formula  symmetry  case  theory  remark  result
hexagonal Li3Sb  -  Sb_i× defect, biaxially strained by +2.4% in the (0001) plane, supercell of 24 atoms, antimony-rich  WC  doubtful: it includes the strain energy of another functional's geometry  formation energy E_f 0.82 eV
monoclinic ZrHfS2Se2  Pm  -  rVV10  -  hole effective mass (harmonic mean over directions) 0.314 m0
LiO2  Pbca  (001) surface, 11.0 Å film  r²SCAN  -  computed minimum direct band gap 0.595 eV
CsICl6  R-3m  S substituting for Cl, 1 in 24  GGA-PBEsol  -  computed widest band gap in the vicinity of the Fermi level 1.369 eV; computed E_LUMO − E_HOMO 0.307 eV
YFBr2  -  sheet  r²SCAN  -  IP 7.79 eV
tetragonal MgBaPF  P4/nmm  V_P× defect, simulation box of 64 atoms  r²SCAN  -  average displacement of first-nearest-neighbor atoms away from the defect site -0.007 Å; maximum atomic displacement in the host lattice 0.067 Å
orthorhombic Zn3Cs2S4  Ibam  Ga_Zn defect (site 2 of 2), 1/12 substitution  GGA-PBEsol  -  computed widest band gap in the vicinity of the Fermi level 1.744 eV; computed E_LUMO − E_HOMO 0.065 eV
Mn5Co6Si  Immm  -  HSE  -  magnetization M 2.18 μB/atom
ZnAl2O4 spinel  Fd-3m  Pd substituting for Al, 1 in 8  r²SCAN  doubtful  computed widest band gap in the vicinity of the Fermi level 1.398 eV
tetragonal InNb8  I4/mmm  (100) surface, slab thickness = 9.8 Å  HSE  -  computed VBM–CBM gap 0.00 eV
L12 AuCu3  Pm-3m  Mg substituting for Cu, 8.33% Mg  r²SCAN  -  DOS near E_F (about ±0.4 eV) 0.275 states/eV per atom
Fe7Ni2  -  (0001) film, about 7 Å thick ({111} on the underlying cubic axes), with Mn for the outermost Fe  HSE  -  magnetization M 2.83 μB/atom